| formula | symmetry | theory | result |
|---|---|---|---|
| Cd(C₂H₆OS)₂(SCN)₂ | P1̄, No. 2 | r²SCAN+rVV10 | field gradient Vzz (N) -3.51 ×10²¹ V/m²; field gradient's asymmetry (N) 0.25; quadrupole coupling size (N) 1.74 MHz; highest NQR line (N) 1.41 MHz; field gradient Vzz (Cd) -6.73 ×10²¹ V/m²; field gradient's asymmetry (Cd) 0.54 |
| Y₂Pt₃Zn | P6₃/mmc, No. 194 | DFT-r2SCAN | field gradient Vzz (Zn) -5.47 ×10²¹ V/m²; field gradient's asymmetry (Zn) 0.00; quadrupole coupling size (Zn) 16.1 MHz; highest NQR line (Zn) 4.84 MHz |
| Rb₆ZnTe₄ | P6₃mc, No. 186 | r²SCAN+rVV10 | field gradient Vzz (Zn) -0.101 ×10²¹ V/m²; field gradient's asymmetry (Zn) 0.00; quadrupole coupling size (Zn) 0.297 MHz; highest NQR line (Zn) 0.089 MHz |
| YNi3ZnAl | P2/m | DFT-r2SCAN | field gradient Vzz (Y) 9.65 ×10²¹ V/m²; field gradient's asymmetry (Y) 0.26; field gradient Vzz (Zn) 6.24 ×10²¹ V/m²; field gradient's asymmetry (Zn) 0.08; quadrupole coupling size (Zn) 18.4 MHz; highest NQR line (Zn) 5.52 MHz |
| ScMgIr₂Ga₂ | P3̄m1, No. 164 | DFT-r2SCAN | field gradient Vzz (Sc) -0.62 ×10²¹ V/m²; field gradient's asymmetry (Sc) 0.00; quadrupole coupling size (Sc) 3.28 MHz; highest NQR line (Sc) 0.702 MHz; field gradient Vzz (Mg) 1.33 ×10²¹ V/m²; field gradient's asymmetry (Mg) 0.00 |
| Bi₂SbS₄Br | C2/m, No. 12 | r²SCAN+rVV10 | field gradient Vzz (Bi) 18.1 ×10²¹ V/m²; field gradient's asymmetry (Bi) 0.82; quadrupole coupling size (Bi) 185 MHz; highest NQR line (Bi) 29.1 MHz; field gradient Vzz (Sb) 1.00 ×10²¹ V/m²; field gradient's asymmetry (Sb) 0.98 |
| Ta₆Co₁₆Ge₇ | Fm3̄m, No. 225 | DFT-r2SCAN | field gradient Vzz (Ta) 5.88 ×10²¹ V/m²; field gradient's asymmetry (Ta) 0.00; quadrupole coupling size (Ta) 451 MHz; highest NQR line (Ta) 96.7 MHz |
| Fr₂ThF₇ | C2/c, No. 15 | DFT-r2SCAN | field gradient Vzz (Fr) -14.9 ×10²¹ V/m²; field gradient's asymmetry (Fr) 0.55; field gradient Vzz (Th) 13.9 ×10²¹ V/m²; field gradient's asymmetry (Th) 0.18; quadrupole coupling size (Th) 1049 MHz; highest NQR line (Th) 313 MHz |
| CeCuSb2 | P4/nmm | DFT-r2SCAN | field gradient Vzz (Cu) -0.28 ×10²¹ V/m²; field gradient's asymmetry (Cu) 0.12; quadrupole coupling size (Cu) 1.48 MHz; highest NQR line (Cu) 0.741 MHz |
| PtS₄F | P1̄, No. 2 | r²SCAN+rVV10 | field gradient Vzz (F) 25.4 ×10²¹ V/m²; field gradient's asymmetry (F) 0.13 |
| Sc₂ZrCo | Imm2, No. 44 | DFT-r2SCAN | field gradient Vzz (Zr) 10.6 ×10²¹ V/m²; field gradient's asymmetry (Zr) 0.22; quadrupole coupling size (Zr) 45.2 MHz; highest NQR line (Zr) 13.4 MHz; field gradient Vzz (Co) -3.72 ×10²¹ V/m²; field gradient's asymmetry (Co) 0.26 |
| BaLa₂ScO₅ | Immm, No. 71 | DFT-r2SCAN | field gradient Vzz (Ba) 10.2 ×10²¹ V/m²; field gradient's asymmetry (Ba) 0.27; quadrupole coupling size (Ba) 58.2 MHz; highest NQR line (Ba) 29.5 MHz; field gradient Vzz (La) -12.6 ×10²¹ V/m²; field gradient's asymmetry (La) 0.62 |